DFT results

r2SCAN ΔSCF on r2SCAN+rVV10 geometries predicts that an N atom (bonded to 2 C and Si, and to Ta of the surface; one of 2 alike) of intact adsorbed SiH2(NEt2)2 on distorted, bare (100) slab of cubic TaN (coverage 0.65 per nm²) (remark: its lab check passed, but had no case like this; the thin slab distorts; the surface is metastable, as it has a lower form; the slab is probably too thin, so it may be 0.4 eV off) has an initial-state part of the N 1s shift (relative to the substrate's own line) of 0.30 eV.